Calculated properties

## OH⁻ formation from gaseous As(OH)₃ by electron-induced ion-pair dissociation, leaving As(OH)₂⁺
ωB97M-V//ωB97X-D3(BJ) results
remark: not checked against measurements
thermochemical threshold at 0 K: 9.64 eV

## HfZrO4 (space group Pc), Mg on Hf's site next to interstitial H, polar orthorhombic phase, Hf and Zr in alternate (001) planes, charge -1, C1 symmetry, local vibrational mode: the highest of 2, mainly a stretch of O-H
r2SCAN results
mode kinetic energy fraction on the defect H: 0.94
fraction of the mode's kinetic energy on one O atom 0.97 Å from the defect H atom: 0.06

## a (111) superlattice of perovskite SrTiO3 and CaTiO3, 3 and 1 cation planes in turn, stress-free, space group R3, pseudocubic axes a ≤ b ≤ c
PBEsol results
remark: the same calculation in PBEsol on the r2SCAN+rVV10 structure missed its lab check
a-axis high-frequency permittivity ε∞: 6.03
clamped-ion permittivity along the b axis: 6.03
ε∞ along c: 6.06

## amorphous InGaZnO_x (In/Ga/Zn molar ratio 2/1/1), O atom (bonded to 2 In and 1 Ga; 3.57 Å from the defect) at an O vacancy (charge +2; the missing O was bonded to 2 In and 1 Zn; nearest metals In at 2.5 Å, In at 2.5 Å, Zn at 2.6 Å, Ga at 2.7 Å and Ga at 3.4 Å)
r2SCAN results
remark: such values missed their lab check; a learned potential made the glass
¹⁷O NMR quadrupolar coupling parameter C_Q: 4.00 MHz
electric field gradient asymmetry parameter: 0.18

## dissociation of an isolated ZrH₂ molecule into ZrH and H⁻ upon capture of a free electron
CCSD(T)//ωB97X-D3(BJ) results
remark: not checked against measurements; a ground state's spin is unsure
thermochemical threshold at 0 K: 2.35 eV

## gas-phase oxygen transfer Ru(dmbd)(CO)2 + N2O → RuO(dmbd)(CO)2 + N2, dmbd: 2,3-dimethylbutadiene
PBE0-D3(BJ)//ωB97X-D3(BJ) results
remark: the same calculation in ωB97M-V missed its lab check on activation energies; spin-contaminated; part of the path wasn't followed, so the barrier may be higher
ΔH‡ (298 K, singlet, vs. separated reactants): 90.6 kJ mol⁻¹

## amorphous HfO₂ with 6.7 OH per 100 Å² of surface, reaction O-H* + HfCl4 → O-HfCl3* + HCl at a full inhibitor layer of butylamine (bound by BuNH2 + OH* → C4H10N* + H2O; 4.2 per nm²), 1.19 nm² periodic slab model
HSE06-D3(BJ)//r2SCAN+rVV10 results
remark: not checked against measurements; from a constrained structure, not a true saddle; one patch of a glass that a learned potential made; the top may be a constrained point on the way into the layer
ETS − E(separated reactants): -0.51 eV
increase in TS energy caused by the inhibitor, relative to the uninhibited surface, each at its best site: 1.26 eV

## W_Se/V_Se complex (vacancy on the opposite side of the layer) in free-standing monolayer 2H-WSe₂
HSE06 results
remark: such sites, shapes and spins missed their lab check
overall spin moment when the charge is +2: 0.0 μB
overall spin moment when the charge is +1: 1 μB
overall spin moment when the charge is 0: 0.0 μB
overall spin moment when the charge is -1: 1 μB

## Ru segregated to the coincidence interface between Mo(110) and TiN(001), solute coverage 1 atom per 0.84 nm², 12:10 coincidence cell, 26.2° rotation, TiN strained -1.9% and -4.1%
r2SCAN results
remark: this method missed its lab check; an idealized interface, with no sites tried inside the TiN; the fracture surfaces are metastable
Rice-Wang embrittlement energy per solute atom, signed negative for embrittlers and positive for cohesion enhancers, solute ending up on the Mo fracture surface: -0.27 eV
ΔW_sep (solute on the Mo fracture surface): -0.05 J m⁻²

## F-43m InP containing 6.1×10²⁰ cm⁻³ of Si_In defects (3.12% of In sites), neutral dopant repeated periodically, cell clamped at the dopant-free r2SCAN+rVV10 lattice, SO coupling ignored
HSE06 on r2SCAN geometries results
remark: not checked against measurements; the Fermi level is uncertain; the sampled k-points may miss some valleys
penetration of the Fermi level into the conduction band: 1.006 eV

## one Sb atom on free-standing monolayer 1H-WSe2 with two neighbouring Se vacancies in the upper face, where it lands from above, in a periodic sheet of 79 atoms
r2SCAN+rVV10 results
E_HOMO − E_vac (atom side): -5.33 eV
energy of the lowest unoccupied state referenced to the atom-side vacuum level: -5.06 eV

## gas-phase reaction MoOCl4 + Si(O)(OSiH3)2 → MoO(OSiCl(OSiH3)2)Cl3, second reactant: a molecular model of a silanone, which is an Si=O; surface modeled: silica
ωB97X-D3(BJ) results
remark: the new group bends back onto the metal, which a surface may not allow
internuclear distance R(Mo-Cl) of the ruptured bond in the reaction product: 3.18 Å
MBO(Mo···Cl) for the cleaved bond in the product: 0.17
r(Mo–O) for the bond formed in the product: 1.85 Å
MBO(Mo–O) for the new bond in the product: 0.97
r(Si–Cl) for the bond formed in the product: 2.05 Å
MBO(Si–Cl) for the new bond in the product: 1.09

## polar orthorhombic (Pca21) HfO₂ with Fe on 6.25% of the cation sites and compensating vacancies on 1.56% of the O sites, σ = 0, single SQS configuration, Hf₃₀Fe₂O₆₃
r2SCAN+rVV10 results
cell volume per cation: 33.01 Å3
average anion off-centering along the polar direction, relative to the fluorite sites: 0.267 Å
total spin moment of the supercell, FM-initialized: 10 μB

## a free-standing (110) film of 5 cation layers cut from monoclinic (P21/c) ZrO2, bare
HSE06 on r2SCAN+rVV10 geometries results
remark: not checked against measurements
specific surface energy (mean of both faces): 1.6 J m⁻²
ΔE_tot w.r.t. the bulk P21/c phase: 764.0 meV per cation
magnitude of the vacuum-level step across the film: 0.03 eV

## reaction V(SH)₂⁺(g) → V(SH)(g) + SH⁺(g)
ωB97M-V//ωB97X-D3(BJ) results
remark: not checked against measurements
ΔE of dissociation at 0 K: 5.70 eV

## an extra Cu atom in amorphous W50Si20N30, relaxed from the largest voids, mean over sites
RPBE on r2SCAN geometries results
remark: not checked against measurements; a learned potential made the glass; the glass settled further at some sites
solution energy with bulk copper as the reference state: 0.80 eV

## dissociative electron attachment to gas-phase SbO(OH) forming OH⁻ and SbO
ωB97M-V//ωB97X-D3(BJ) results
remark: not checked against measurements
thermochemical threshold at 0 K: 1.96 eV

## amorphous InGaZnO_x (In/Ga/Zn molar ratio 2/3/1), Ga atom (neighbours O at 1.83, 1.84 and 1.87 Å; nearest metal In at 2.95 Å; 1.89 Å from the defect) with the most spin in its sphere at an O vacancy holding one H (charge 0; as H on metal; the missing O was bonded to 1 In and 2 Ga; nearest metals Ga at 1.9 Å, In at 1.9 Å, Ga at 2.1 Å, Ga at 3.1 Å and Ga at 3.6 Å)
HSE06 on r2SCAN geometries results
remark: a learned potential made the glass; this form is never the stable one in HSE06
spin-up minus spin-down s-electron count in the atomic PAW sphere: 0.091 electrons
p-electron spin moment of the atom within its PAW sphere: 0.095 electrons
spin-up minus spin-down d occupation in the atom's PAW sphere: 0.009 electrons

## gas-phase reaction BiH2Et → BiH2 + Et
PBE0-D3(BJ) results
Bi-C bond length to the leaving ligand in the reactant: 2.263 Å
total Mayer-Wiberg bond order to the leaving ligand: 0.95
inverse compliance constant of the breaking bond: 171 N/m
net charge on the dissociating ligand in the undissociated reactant from Bader analysis: -0.26 e
vertical bond dissociation energy, electronic energy only: 237 kJ mol⁻¹

## wurtzite BN, 180° domain wall, (31-40) wall plane, kinked IDB*, kink spacing 3½ cells, migrating by kink motion, +4% biaxial strain perpendicular to the polar axis
r2SCAN+rVV10 results
remark: not checked against measurements; small changes of the gap are unreliable
theoretical electronic band gap (of a single domain, on the supercell's k-mesh): 6.0 eV
theoretical electronic band gap (with the walls, on the supercell's k-mesh): 5.9 eV
VBM position relative to the single-domain VBM: 0.00 eV
conduction band edge relative to a single domain's: -0.08 eV

## neutral H atom interacting with a neutral Hg atom in vacuum, lowest-energy state found, zero impact parameter, as a function of c.m. collision energy
scalar-relativistic CCSD(T) results
remark: not checked against measurements
minimum interatomic separation R_min in a collision at 1000 eV: 0.2277 Å
minimum interatomic separation R_min in a collision at 3000 eV: 0.1327 Å

## gaseous Mo(vinyl)F5⁻, doublet, anion of: pentafluoro(vinyl)molybdenum
ωB97X-D3(BJ) results
Mo Hirshfeld charge: 0.85 e
sum of Hirshfeld atomic charges over the vinyl group: -0.34 e
lowest F Hirshfeld atomic charge: -0.36 e
maximum Hirshfeld partial charge among the F atoms: -0.25 e
spin population (Hirshfeld) of the molybdenum atom: 0.79
Hirshfeld-integrated spin density ρs on the ethenyl group: 0.05

## polar orthorhombic (Pca21) HfO₂ with La on 12.5% of the cation sites and W on 6.25% of the cation sites, σ = 0, single SQS configuration, Hf₂₆La₄W₂O₆₄
PBEsol results
mean static dielectric constant at fixed strain: 27.0
static dielectric tensor component ε11 at fixed strain, with 1 along the long axis a: 22.1
static dielectric tensor component ε22 at constant strain: 31.6
static dielectric constant along the polar c axis at fixed strain: 27.2

## aqueous cleavage of the Si-Si bond of SiH(OSiH3)2-SiH3 (a cluster model of silicon's native oxide) by water, associative reaction in pure water with 3 more waters included explicitly, alternative to the lowest route found
ωB97M-V/C-PCM//B3LYP-D4 results
remark: this method missed its lab check
effective activation Gibbs energy at 25 °C (maximum rise above the lowest preceding minimum, reactants included): 112.7 kJ mol⁻¹